Relaxed structures from a DFT study of an Al vacancy near the interface of SiO2 on the polar faces of Al0.25Ga0.75N

They can include metastable forms and reference structures, such as a clean host or a free molecule. Learned potentials proposed many of the starting structures, and made any amorphous part.

A periodic cell (Al39Ga118H12N150O146Si66, charge +2, net moment 1 μB), relaxed in HSE06:
531
Lattice="11.0371 11.4701 0 -11.9201 11.4701 0 0.8757 -0.6175 24.9292" pbc="T T T"
N 2.242 8.825 0.32
N -2.984 7.166 0.476
Ga 4.086 9.335 0.48
N -3.497 18.675 0.545
N 1.854 20.297 0.456
N -6.856 11.047 0.591
N 4.629 11.14 0.604
N -2.086 4.141 0.683
N 3.259 5.681 0.668
N 0.151 6.432 0.674
N -6.057 7.92 0.692
N 5.37 7.859 0.716
N -2.53 15.629 0.688
N -5.688 16.329 0.706
N 5.791 16.356 0.748
N 2.841 17.19 0.737
N -0.311 17.917 0.728
N 1.02 3.365 0.846
N -0.722 9.554 0.847
N -3.695 10.305 0.843
N 7.737 10.26 0.932
N -10.042 11.866 0.879
N 1.443 11.868 0.854
N -1.549 12.602 0.933
N -4.694 13.355 0.869
N 6.781 13.37 0.896
N 0.586 14.863 0.861
N -1.171 21.009 0.888
N -1.123 1.105 0.961
N -7.792 14.145 0.956
N 3.682 14.167 0.961
Ga -3.453 5.4 1.241
Ga 1.921 6.996 1.199
Ga -1.192 7.697 1.21
Ga -7.387 9.288 1.218
Al 1.051 10.055 1.242
Ga -0.326 4.679 1.313
Ga -4.261 8.5 1.3
Al -10.427 10.049 1.297
Ga -5.13 11.539 1.349
Ga -8.175 12.299 1.318
Ga 3.284 12.334 1.313
Ga -0.782 16.165 1.347
Ga -3.922 16.859 1.255
Ga 1.459 18.504 1.275
Ga -1.663 19.17 1.273
Ga -2.457 2.389 1.419
Ga 2.778 3.946 1.429
Al 4.976 6.088 1.417
Ga 7.076 8.471 1.434
Al -1.999 10.854 1.421
Ga 6.358 11.562 1.382
Al 0.146 13.122 1.449
Ga -2.916 13.86 1.406
Ga 2.334 15.454 1.428
Al 4.571 17.642 1.38
Al 0.588 1.63 1.467
Al 9.481 10.826 1.464
Ga -6.015 14.622 1.502
Ga 5.461 14.646 1.508
N -3.438 5.447 3.235
N 4.958 5.969 3.211
N 1.981 6.997 3.203
N -1.193 7.713 3.199
N -7.37 9.218 3.222
N 1.145 9.976 3.173
N -3.89 16.917 3.244
N -1.713 19.194 3.249
N 0.657 21.442 3.216
N 0.626 1.622 3.328
N -0.308 4.674 3.264
N -4.309 8.473 3.251
N -2.026 10.796 3.298
N 9.443 10.785 3.338
N -5.134 11.533 3.299
N 6.383 11.6 3.326
N -8.189 12.309 3.288
N 3.301 12.308 3.292
N 0.21 13.104 3.315
N -2.93 13.869 3.35
N -0.752 16.159 3.293
N 4.563 17.689 3.281
N 1.513 18.484 3.263
N -2.478 2.414 3.361
N 2.771 3.959 3.36
N -5.983 14.614 3.41
N 5.471 14.684 3.421
N 2.364 15.472 3.363
N 6.987 8.518 3.541
Ga -0.739 9.496 3.848
Ga 1.028 3.413 3.945
Ga -2.076 4.222 3.927
Al -5.154 4.994 3.924
Al 3.308 5.71 3.871
Ga 0.141 6.438 3.855
Ga -2.965 7.218 3.89
Al -6.05 7.99 3.865
Ga -3.817 10.262 3.912
Ga -6.897 11.013 3.918
Ga -9.958 11.788 3.884
Ga 1.515 11.801 3.892
Ga -1.584 12.596 3.923
Ga 9.903 12.593 3.946
Ga -7.787 14.119 3.929
Ga 0.586 14.91 3.95
Ga -2.531 15.674 3.928
Al -5.625 16.415 3.883
Al 2.817 17.233 3.913
Ga -0.294 17.952 3.887
Al 1.947 20.227 3.891
Ga -1.131 20.961 3.889
Al 2.068 8.629 3.994
Ga 7.698 10.342 4.009
Ga -4.693 13.313 3.966
Ga 6.818 13.42 3.995
Ga 3.679 14.18 3.962
Ga -3.447 18.645 3.98
Ga 4.704 11.328 4.069
N 5.692 8.541 4.195
N 5.611 8.193 5.571
N 3.267 5.777 5.786
N 0.223 6.463 5.826
N -2.927 7.252 5.84
N -6.041 8.03 5.776
N 2.456 8.746 5.787
N -0.662 9.512 5.79
N -9.96 11.816 5.828
N 1.524 11.816 5.823
N -5.544 16.436 5.792
N 5.905 16.454 5.817
N 2.81 17.232 5.813
N 1.984 20.213 5.816
N -1.117 20.989 5.832
N 1.017 3.455 5.875
N -2.012 4.23 5.87
N -3.827 10.306 5.867
N 7.681 10.365 5.934
N -6.857 11.009 5.882
N 4.635 11.062 5.921
N -1.574 12.579 5.856
N 9.91 12.603 5.877
N -4.7 13.301 5.902
N 6.776 13.333 5.919
N -7.782 14.124 5.873
N 3.691 14.132 5.891
N 0.573 14.915 5.878
N -2.454 15.682 5.873
N -0.231 17.923 5.856
N -3.343 18.709 5.901
Ga 2.811 3.958 6.44
Ga 5.064 6.223 6.39
Al 1.963 6.956 6.432
Al 4.2 9.29 6.399
Ga -2.027 10.784 6.446
Al 1.509 18.46 6.43
Ga 0.654 1.635 6.484
Al -0.267 4.702 6.455
Ga -3.377 5.475 6.521
Ga -1.151 7.745 6.457
Ga -4.283 8.509 6.497
Ga 7.311 8.548 6.537
Al -7.314 9.259 6.453
Ga 1.065 10.064 6.481
Ga 9.502 10.811 6.491
Al -5.132 11.554 6.483
Ga -8.195 12.315 6.476
Ga 3.249 12.355 6.524
Ga 0.186 13.104 6.481
Ga -2.916 13.864 6.456
Ga 8.58 13.888 6.476
Ga -5.997 14.649 6.473
Ga 5.476 14.682 6.507
Ga 2.349 15.448 6.468
Al -0.717 16.17 6.461
Ga -3.809 16.92 6.535
Ga 4.588 17.729 6.506
Ga -1.561 19.218 6.491
Ga 0.648 21.51 6.471
Al 6.39 11.598 6.552
N -0.265 4.681 8.333
N 1.961 6.976 8.307
N 4.23 9.235 8.298
N -0.71 16.144 8.342
N 1.513 18.439 8.329
N 0.683 1.591 8.422
N 2.843 3.935 8.372
N 5.106 6.281 8.406
N -1.169 7.779 8.396
N -7.274 9.237 8.364
N -10.38 10.104 8.431
N 1.104 10.102 8.416
N -2.005 10.767 8.375
N 9.482 10.781 8.413
N -5.131 11.58 8.376
N 6.352 11.597 8.417
N -8.22 12.364 8.427
N 3.257 12.364 8.449
N 0.238 13.05 8.416
N -2.912 13.857 8.371
N 8.565 13.866 8.387
N -6.026 14.709 8.425
N 2.392 15.396 8.394
N -1.605 19.254 8.43
N -3.417 5.452 8.468
N -6.394 6.254 8.494
N -4.316 8.486 8.456
N 7.176 8.501 8.465
N 5.448 14.709 8.45
N -3.85 16.92 8.475
Ga 0.146 6.472 8.941
Ga 2.427 8.769 8.895
Al -7.774 14.154 8.928
Ga 1.969 20.238 8.928
Ga 1.067 3.405 9.038
Ga -2.031 4.18 9.024
Ga 3.325 5.7 8.992
Ga -3.791 10.287 8.999
Ga 7.705 10.303 9.031
Ga -6.892 11.049 9.023
Ga 4.593 11.05 9.035
Ga -1.586 12.572 8.975
Ga 9.906 12.59 8.995
Ga -4.686 13.385 9.014
Al 3.7 14.164 8.958
Ga 0.613 14.867 9.046
Ga -2.474 15.634 9.024
Ga 2.858 17.166 9.037
Ga -0.29 17.936 8.958
Ga -2.937 7.249 9.104
Al 5.464 8.016 9.131
Ga -0.673 9.542 9.086
Al -9.93 11.85 9.06
Al 1.54 11.85 9.072
Ga 6.798 13.407 9.05
Al -5.571 16.433 9.111
Al 5.903 16.437 9.143
Ga -3.364 18.711 9.118
Ga -1.099 21.018 9.111
Al -6.03 8.017 9.15
N 2.402 8.7 10.816
N -7.806 14.206 10.761
N 3.671 14.206 10.784
N -2.014 4.117 10.928
N 0.196 6.499 10.857
N -3.751 10.297 10.911
N 7.73 10.304 10.935
N -1.593 12.588 10.872
N 9.886 12.6 10.889
N -2.462 15.579 10.929
N -0.256 17.963 10.879
N 1.947 20.165 10.861
N 1.023 3.322 10.98
N 3.248 5.74 10.968
N -2.909 7.25 11.04
N -6.921 11.032 11.007
N 4.558 11.027 11.009
N -9.897 11.871 11.008
N 1.583 11.864 11.009
N -4.641 13.392 10.96
N 6.837 13.401 10.99
N 0.573 14.783 10.986
N 2.786 17.2 11.013
N -3.357 18.721 11.049
Al 1.919 6.965 11.147
N -6.107 8.087 11.136
N 5.375 8.087 11.114
N -0.614 9.586 11.074
N -5.584 16.416 11.072
N 5.897 16.412 11.098
N -1.056 21.061 11.102
Al 1.463 18.433 11.192
Ga -0.25 4.684 11.526
Ga -5.098 11.588 11.507
Ga 6.382 11.592 11.525
Ga -8.084 12.485 11.505
Ga 3.394 12.484 11.527
Al -2.874 13.841 11.545
Ga -0.701 16.146 11.536
Al 0.579 1.549 11.566
Ga 2.786 3.91 11.626
Al 3.973 9.335 11.642
Ga -10.261 10.065 11.606
Ga 1.215 10.051 11.58
Ga -2.017 10.836 11.553
Ga 9.47 10.845 11.571
Al 0.13 13.012 11.563
Al 8.611 13.855 11.564
Ga -6.075 14.561 11.559
Ga 5.399 14.565 11.588
Ga -3.292 5.416 11.661
Ga -1.113 7.745 11.74
Ga -4.232 8.548 11.675
Ga 7.248 8.55 11.685
Al -7.506 9.345 11.652
Ga 2.328 15.372 11.651
Ga -3.737 16.882 11.658
Ga 5.002 6.225 11.788
Ga 4.554 17.698 11.799
Ga -1.559 19.215 11.756
O 4.614 13.44 13.029
O -6.832 13.466 13.015
O 2.679 9.702 13.085
O -8.796 9.761 13.112
O 0.249 0.941 13.174
H 2.849 3.851 13.151
O -0.194 12.406 13.168
O -2.588 13.599 13.232
O 8.896 13.611 13.25
H 2.382 15.26 13.172
O -0.093 5.168 13.257
H -0.904 7.861 13.257
O -4.972 11.397 13.274
O 6.505 11.412 13.293
O -0.541 16.61 13.271
H -1.372 19.322 13.277
O -2.78 5.239 13.374
O -3.935 8.917 13.441
O -3.228 16.729 13.377
O 7.531 8.928 13.451
O 4.986 6.069 13.614
O 4.538 17.523 13.62
O -2.385 11.038 13.705
O 9.091 11.048 13.73
Si -1.61 12.547 13.945
Si -3.971 10.409 14.025
Si 7.503 10.417 14.041
Si 9.875 12.557 13.959
Si -1.395 5.241 14.19
Si -1.845 16.698 14.198
Si -6.716 13.735 14.634
Si 4.744 13.739 14.644
O 2.805 19.159 14.597
O 3.287 7.695 14.661
Si -8.48 9.272 14.687
Si 2.993 9.268 14.677
O -5.543 14.872 14.795
O 5.916 14.882 14.757
O -7.081 10.012 14.929
O 4.362 10.07 14.894
Si 3.679 17.828 14.949
Si 4.156 6.352 14.968
O -8.198 14.17 15.115
O 3.273 14.178 15.149
O -1.301 4.008 15.221
O 3.019 5.216 15.232
O -1.41 6.557 15.168
O -1.778 15.453 15.219
O 2.545 16.69 15.213
O -1.831 18.002 15.193
O -0.831 1.463 15.49
O -4.55 10.478 15.543
O -6.325 12.466 15.536
O -1.29 12.915 15.48
O 6.906 10.472 15.555
O 5.163 12.489 15.561
O 1.162 3.242 15.702
O 0.698 14.697 15.659
Si 2.702 3.738 15.815
O -9.592 9.534 15.832
O 1.845 9.539 15.781
Si -6.097 10.905 15.85
Si 5.36 10.918 15.841
Si 2.225 15.219 15.807
O -3.757 5.592 15.871
O -4.162 17.031 15.918
Si -0.403 2.957 16.017
Si -0.86 14.409 16.004
Si 6.655 15.549 16.049
Si -4.797 15.519 16.092
O -6.466 6.583 16.322
O 5.062 6.554 16.337
Si -2.563 6.663 16.276
Si -2.974 18.114 16.311
O 8.633 8.241 16.54
O -2.876 8.256 16.519
O -0.601 9.648 16.624
O 7.68 14.496 16.717
O -1.002 21.097 16.657
O -3.785 14.452 16.759
Si 0.926 9.376 17.124
O 5.456 15.742 17.125
O -5.985 15.72 17.176
Si 0.524 20.849 17.174
Si -2.04 9.382 17.345
O 4.87 10.559 17.33
O 3.017 3.765 17.377
Si 9.471 9.37 17.359
O -6.558 10.57 17.352
O 2.481 15.279 17.378
O -0.874 3.053 17.575
O -2.9 10.727 17.643
O 8.614 10.726 17.625
O -1.295 14.508 17.571
Si 5.116 17.235 17.648
Si 5.594 5.747 17.679
O -2.049 6.163 17.728
O -2.456 17.639 17.771
O 1.031 7.912 17.862
O 0.633 19.398 17.935
Si -2.434 2.968 18.057
Si -2.844 14.414 18.089
O -10.064 10.527 18.247
O 1.4 10.514 18.199
O -4.593 6.271 18.479
O 6.919 6.257 18.521
Si 3.13 4.594 18.734
O 4.382 5.628 18.733
Si 2.657 16.084 18.741
O 3.914 17.107 18.71
O -1.615 8.897 18.835
O 8.393 13.055 18.842
O 1.812 5.517 18.92
Si -3.085 5.768 18.908
Si -6.548 11.013 18.904
Si 4.921 10.995 18.881
Si 8.02 11.501 18.938
O -3.022 13.039 18.894
Si -3.488 17.226 18.947
O -2.053 20.377 18.866
Si -3.46 11.498 18.976
O 1.357 17.005 19.016
O -2.928 4.157 19.056
O -7.453 12.35 19.098
O 4.046 12.346 19.105
O -3.328 15.615 19.08
Si 1.342 7.033 19.213
O -5.033 11.422 19.2
O 6.45 11.353 19.157
Si 0.934 18.538 19.302
Si 1.212 11.086 19.713
O 3.371 3.421 19.807
O -7.031 9.726 19.788
O 4.434 9.71 19.77
Si -10.24 11.084 19.771
O 2.94 14.889 19.78
O 2.566 7.795 19.945
O 1.643 12.63 19.918
O 2.09 1.163 19.974
Si 3.12 13.312 20.036
O 2.171 19.272 20.031
Si -8.347 13.312 20.065
O 0.071 6.848 20.225
Si -1.537 9.821 20.17
Si 9.937 9.846 20.19
O 11.192 10.847 20.216
O -0.311 10.864 20.158
O -2.604 6.489 20.268
O -2.837 10.753 20.276
O 8.655 10.806 20.261
O -3.007 17.933 20.321
O -0.347 18.401 20.313
Si 3.223 9.082 20.645
Si -8.204 9.102 20.721
O 2.117 10.249 20.76
O -9.332 10.254 20.815
Si -1.309 7.102 21.022
Si -1.748 18.613 21.079
O -1.419 8.695 21.305
O -1.946 20.201 21.345
O -7.579 13.342 21.484
O 3.853 13.353 21.479
O 5.358 11.236 22.04
O -6.16 11.181 22.098
O 3.562 8.618 22.183
O -7.839 8.656 22.252
O -1.397 6.431 22.535
Si -6.688 12.604 22.583
Si 4.772 12.642 22.56
O -1.819 17.997 22.622
O 1.426 7.313 23.192
O -5.319 8.619 23.174
O -6.584 15.584 23.22
O -0.018 4.231 23.279
O 2.736 4.733 23.275
O 4.884 15.625 23.26
O -0.461 15.769 23.289
O -4.519 17.723 23.328
O 1.115 18.777 23.265
O -1.294 1.86 23.419
O -2.715 4.044 23.377
O -4.074 6.236 23.407
Si 2.559 8.39 23.444
O -5.474 13.357 23.359
O -1.728 13.397 23.387
O 5.971 13.381 23.37
O -3.15 15.584 23.383
O 2.3 16.167 23.38
O 1.526 0.846 23.531
O 4.721 6.539 23.479
Ga -5.456 10.359 23.524
Ga 6.085 10.52 23.487
O 1.098 12.386 23.534
O 4.247 18.06 23.547
Ga 1.155 5.548 23.633
O -2.731 8.322 23.559
O 8.558 8.325 23.589
O 5.854 8.696 23.575
O 1.937 9.889 23.62
O -3.713 10.894 23.575
O 7.821 10.902 23.612
Si 2.257 19.844 23.557
Si -2.52 6.74 23.66
O -9.481 9.849 23.692
O -1.135 10.347 23.652
O -7.811 12.124 23.733
O 3.687 12.085 23.71
Ga -4.906 15.12 23.713
Ga 6.563 15.176 23.722
Ga 0.739 17.046 23.694
Si -2.984 18.226 23.714
Si -1.286 3.415 23.794
Si 4.194 5.021 23.804
Si -5.323 7.219 23.844
O 10.34 10.263 23.754
Si -1.723 14.941 23.796
Ga -0.207 0.539 23.909
Si 6.163 7.14 23.853
Ga -0.654 12.07 23.877
Si 3.754 16.54 23.864
Si -2.612 9.845 24.003
Si -9.206 11.398 24.049
Si 2.257 11.423 24.018
Si 8.857 9.802 24.09
H 1.923 2.712 24.752
H 0.077 9.046 24.758
H -3.85 12.701 24.775
H 7.636 12.737 24.803
H 1.489 14.234 24.767
H -0.342 20.486 24.798
H -6.83 13.562 24.872
H 4.658 13.581 24.877
